Simulation summary

compound	space group	case	functional	volume per atom [A^3/atom]
GaB4N5	R3m	(10-10) in-plane biaxial strain of +2%	GFN1-xTB (tight binding)	7.2